Computed values

[DFT-PBEsol] α-cristobalite SiO2(101) with a single-silanol density of 4.9 nm⁻², band of the O-H stretch of hydrogen-bonded OH bonded to Si (one mode per cell) at the reacting site before the step Hf-O-H* + Hf(NMe2)4 → Hf-O-Hf(NMe2)3* + HNMe2 (earlier: HfCl4 binds at O-H and loses Cl as HCl, then H2O replaces the grafted group's Cl with OH, releasing HCl (three times)), in-plane cell area of 1.6 nm² (remark: not checked against measurements): surface-normal component of the infrared intensity per cell = 290 km/mol
[ωB97X-D3(BJ)] product complex of the gas-phase protolysis TaH3Cp2 + N2H4 → TaH3(NH2NH)Cp + CpH, spin singlet: H-C internuclear distance for the bond formed in going from reactants to products = 1.10 angstrom, Mayer bond order (MBO) of the H–C bond created during the reaction = 0.90